Computed values

Compound	Symmetry	Case	Functional	Remark	Spin-resolved residual resistivity for spin aligned with the starting magnetization [μΩ-cm]	Residual electrical resistivity of the down-spin subband alone (initial moments taken as spin up) [μΩ-cm]
Co	No. 194	randomly distributed O interstitials, concentration of 6.2 per 100 lattice sites, magnetic moments initialized parallel, no lattice vibrations, isotropic average	LDA + Kubo-Greenwood on PBEsol geometries	not checked against measurements	180	110